amorphous indium gallium oxide (3:1 In:Ga) with one O replaced by F, in place of an O atom that had two Ga neighbors at 1.81 and 1.99 Å and one In neighbor at 2.10 Å
functional: DD-PBE0
remark: a learned potential made the glass; not checked against measurements; one site in one model
energy of reaction of ½F$_2$ with the oxygen vacancy of charge 0 to give a filled site of charge +1 (Fermi level at the bottom of the conduction band, negative if energetically favourable): -4.04 eV
energy of reaction of ½F$_2$ with the oxygen vacancy of charge +2 to give a filled site of charge +1 (Fermi level at the bottom of the conduction band, negative if energetically favourable): -4.26 eV

N vacancy near the interface of SiO$_2$ on polar GaN surfaces, depth 5.9 Å in GaN, interface 2 = N-polar (000$\bar{1}$) GaN meeting SiO$_2$, 4 Ga nearest neighbours
functional: HSE06
remark: one site in one model; this method missed its lab check
a$_{iso}$ (69Ga, atom with the most spin, q = 0): 929.1 MHz

the reaction IrI2* → IrI* + I* on Al/Ir-terminated IrAl(110)
functional: optB88-vdW//rev-vdW-DF2
remark: the same calculation in rev-vdW-DF2 missed its lab check
activation energy from the adsorbed reactant: 0.61 eV

SnO$_2$:H (P42/mnm, 1.56% of O sites, [H] = 8.6×10²⁰ cm⁻³), periodic dopants in charge state q = 0, undoped lattice parameters from r2SCAN, w/o SOC
functional: TASK on r2SCAN geometries
remark: the same calculation in HSE06 missed its lab check
absorption-edge blueshift of the pristine host in the rigid-band approximation (RBA) at equivalent electron doping: 1.202 eV
rigid-band electron optical effective mass of the undoped host at equal carrier density: 0.388 m_e
ħω_p (unscreened, undoped host in the RBA, equal electron density): 1.75 eV

AlMe2Cl adsorbed on amorphous Al2O3 with 7.2 OH per nm², associative (non-dissociative) adsorption at 0.90 nm⁻²
functional: RPBE-D3//r2SCAN+rVV10
remark: not checked against measurements; one small patch, and a learned potential made the glass; the surface is metastable, as it has a lower form; a bond of the surface opens
E(adsorbate/surface) − E(surface) − ½E([AlMe2Cl]2): -1.30 eV

interstitial H$_2$ in low-density a-InGaZnO$_4$ (4.75 g/cm³), sites beside voids, averaged
functional: HSE06 + transition-state theory with r2SCAN prefactors
remark: a learned potential made the glass; not checked against measurements
log10 rate constant (s⁻¹) for the lowest-barrier conversion of H$_2$ into one metal-bound H and a hydroxyl, q = 0, T = 100 °C: 6.9
log10 rate constant (s⁻¹) for the lowest-barrier conversion of H$_2$ into one metal-bound H and a hydroxyl, q = 0, T = 250 °C: 8.2
log10 rate constant (s⁻¹) for the lowest-barrier conversion of H$_2$ into one metal-bound H and a hydroxyl, q = 0, T = 400 °C: 8.9

aqueous conversion of [Ti(C6H4O2)(OH)3(H2O)]⁻ (octahedral, singlet, ligand bound by 2 phenolic O) to [Ti(C6H4O2)(OH)3]⁻ (trigonal bipyramidal, singlet, ligand bound by 2 phenolic O), balanced by liquid water; ligand, in any protonation state: catecholate
functional: ωB97M-V/SMD//B3LYP-D4 with 12 explicit outer waters and a learned potential's vibrations
remark: not checked against measurements; unsure by about 10 kJ/mol
change in standard Gibbs free energy at 25 °C: 27.0 kJ mol⁻¹

gaseous Rh(C5Me5)(CO), name: carbonyl(pentamethylcyclopentadienyl)rhodium
functional: ωB97M-V//ωB97X-D3(BJ)
remark: a ground state's spin is unsure
cation relaxation energy (E$_{relaxed}$ − E$_{neutral}$ geometry): -0.28 eV
anion energy change on optimisation from the neutral molecule's geometry: -0.33 eV

SiOCH model surface of methylated a-SiO$_2$ (2.8 Si-CH$_3$/nm², 1.4 OH/nm²), reaction Si(nBu)(OH)3 → C4H11O3Si* + H* (by O-H scission, opening one of the surface's Si-O bonds; Si(nBu)(OH)3 = butyltrihydroxysilane), simulation cell cross-section 1.45 nm²
functional: r2SCAN+rVV10
remark: this method missed its lab check on barriers; one patch of a glass that a learned potential made; the slab may have a lower form
E$_{TS}$ − E$_{IS}$, with the adsorbed state as initial state (IS): 0.86 eV
transition-state level, with the zero of energy at the separated reactants: -0.26 eV

bare Mo(110) surface, C atom (in C4H9S; bonded to 3 H and C) of reacted BuSH (split into C4H9S (on Mo) and H (on Mo)), at a coverage of 0.89/nm²
functional: r2SCAN ΔSCF on r2SCAN+rVV10 geometries
remark: not checked against measurements; other products may be lower; the hole is probably overscreened in this small cell
core-level C 1s binding-energy shift (relative to C bonded to 3 H and C in gaseous BuSH, after adding the adsorbate-free surface's work function): -1.22 eV
final-state (screening) part of the C 1s shift (relative to C bonded to 3 H and C in gaseous BuSH, after adding the adsorbate-free surface's work function): -1.73 eV

F⁻ + HfF$_2$(OH)⁺ ion-pair channel of gas-phase HfF$_3$(OH) under electron impact
functional: PBE0-D3(BJ)//ωB97X-D3(BJ)
remark: not checked against measurements
E$_{th}$ (thermochemical, 0 K): 11.00 eV

gas-phase dissociative electron attachment e⁻ + TaF5(NHMe2) → TaF4(NHMe2) + F⁻
functional: r2SCAN-D4//ωB97X-D3(BJ)
remark: not checked against measurements
E$_{th}$ (thermochemical, 0 K): 3.12 eV

H$_2$O + Ti(OH)$_3$(OSi(OH)$_3$) → Si(OH)$_4$ + Ti(OH)$_4$ (in water), solutes in molecular (undissociated) form, 1 M in pure water, implicit solvation only
functional: PBE0-D3(BJ)/SMD//B3LYP-D4
remark: checked against only a few measurements
Gibbs free energy change for the reaction at 25 °C: 5.1 kJ mol⁻¹

dissociative electron attachment to gas-phase RuFCl yielding Cl⁻ and RuF
functional: B2GP-PLYP-D3(BJ)//ωB97X-D3(BJ)
remark: not checked against measurements
E$_{th}$ (thermochemical, 0 K): 0.73 eV

pristine Cu(111), inhibitor layer of ethanol (bound by EtOH → C2H5O* + ½ H2), simulation cell cross-section 1.48 nm²
functional: RPBE//r2SCAN+rVV10
remark: r2SCAN+rVV10 missed its lab check on layers' densities and losses
incremental reaction energy per molecule from 4 to 4.7 molecules per nm²: 1.10 eV
incremental reaction energy per molecule from 4.7 to 5.4 molecules per nm²: 1.48 eV

the gas-phase reaction Co(acac)(CO)2 → Co(acac)(CO) + CO, acac: acetylacetonato
functional: ωB97M-V//PBE0-D3(BJ)
remark: this method missed its lab check; a ground state's spin is unsure
bond dissociation enthalpy (BDE) at 298 K: 74.1 kJ mol⁻¹
free energy change ΔG for the reaction at 298 K, 1 bar: 32 kJ mol⁻¹
free energy change ΔG for the reaction at 500 K, 1 bar: 2 kJ mol⁻¹
free energy change ΔG for the reaction at 700 K, 1 bar: -27 kJ mol⁻¹

reaction Al(acac)I* → AlI* + acac* on Al-terminated θ-CuAl2(001), acac: acetylacetonate
functional: r2SCAN+rVV10//rev-vdW-DF2
remark: this method puts whole depositions too far uphill; the surface itself rearranges
ΔE$_r$ (each adsorbed species calculated separately): 0.54 eV

the gas-phase reaction SiI3OCH(CH2N(CH3)2)(CH3) → SiI3OC(CH2)(CH3) + HN(CH3)2
functional: rev-vdW-DF2//PBE0-D3(BJ)
remark: not checked against measurements
298 K enthalpy of reaction: 72.9 kJ mol⁻¹

silicon-rich hydrogenated amorphous silicon nitride (SiN:H) with 13% H (modelled as Si52N56H16), reaction Si-N + H2 → Si-H + H-N of one molecule with one Si-N bond, at one 1.71 Å bond picked as typical, with the attacked Si bonded to 4 N, and the leaving N to 3 Si at angles of 105° and 117° to the bond
functional: r2SCAN+rVV10
remark: the glass is a bond-switching model; the attacked bond doesn't fully break
ΔE$_{ZPE}$ for the reaction (starting from the free gas and the empty glass): 0.28 eV

Ga-doped layered hexagonal Al$_{0.75}$Sc$_{0.25}$N (16.7% of cation sites, layers held flat), lattice-matched in plane to wurtzite (0001), biaxially strained by +1%, one SQS supercell (Al$_{28}$Sc$_{12}$Ga$_8$N$_{48}$)
functional: PBEsol
remark: not checked against measurements
ΔE vs. wurtzite film: 229.4 meV per formula unit

Ge_2Si≡Ge• centre near the interface of SiO$_2$ on relaxed Si$_{0.25}$Ge$_{0.75}$(001), 0.5 Å into the Si0.25Ge0.75 from interface 2, total charge 0, reaction: Ge-H → bare Ge + H in a nearby bond
functional: HISS
remark: one path at one site in one model; the products have a lower arrangement; the same calculation in HSE06 missed its lab check
back-reaction barrier, E$_b$,rev: 0.84 eV
reaction energy: 1.83 eV

gaseous In(vinyl), name: vinylindium
functional: ωB97M-V//ωB97X-D3(BJ)
In 5p contribution to the orbital occupied by the extra electron at the optimized anion geometry: 96 %
root-mean-square radius of the excess electron's orbital at the optimized anion geometry: 3.0 angstrom

P substituting for Si at the (131) twin boundary in C54 TiSi$_2$, 2.74 solute atoms per nm², with a the shortest axis and c the longest
functional: r2SCAN
d$_{min}$(P-Si): 2.48 angstrom
d$_{min}$(P-Ti): 2.49 angstrom
QTAIM (Bader) atomic charge of the P solute: -1.33 e
expansion normal to the boundary relative to the clean boundary: 0.03 angstrom

cubic titanium(III) nitride in #225, $\mathrm{O_{i}}$, ground-state configuration, O adjacent to 4 Ti and 4 N
functional: r2SCAN
remark: rough, from a coarse k-mesh
defect relaxation volume: 12.2 Å3